formula	space group	case	functional	result
Cr3Mn3Te8	R-3m	Se substituting for Te (next to 3 Cr and 1 Mn), 1 in 16	r2SCAN	lattice parameter a 8.134 Å; c 19.96 Å; average distance from the dopant site to its 4 nearest neighbors 2.613 Å; lattice volume change on a per-atom basis -1.503 %
ordered Mg₀.₅Cd₀.₅Te₀.₇₅Se₀.₂₅	C2	-	HSE06	formation energy -0.88 eV/atom
BaBr₂F₈	I4̄	-	HSE06	computed width of the largest electronic gap close to EF 5.458 eV; computed highest occupied to lowest unoccupied eigenvalue gap 5.458 eV
GeSi₂C₃	Cm	B atom occupying a Si lattice site (3-fold site), on 1 of 12 sublattice sites	r2SCAN	lattice parameter a 10.40 Å; length of lattice vector b 3.100 Å; c 4.556 Å; average distance from the dopant site to its 3 nearest neighbors 1.771 Å; lattice volume change on a per-atom basis -2.321 %